With rVV10, we obtain for ordered GaTe0.75Se0.25 (space group P3m1, No. 156) a shear modulus (Hill average) of 14.72 GPa, a Young's modulus (Hill average) of 37.44 GPa, an elastic constant C11 of 68.57 GPa, an elastic constant C12 of 19.09 GPa, an elastic constant C13 of 11.91 GPa and an elastic constant C33 of 36.54 GPa.
Calculations on zinc-blende CdS (space group F-43m) (-2% uniaxial strain along [001]) with HISS yield a computed smallest direct gap of 2.521 eV. Measurements on unstrained CdS (β, zincblende, F-43m) find a band gap of 2.5 eV.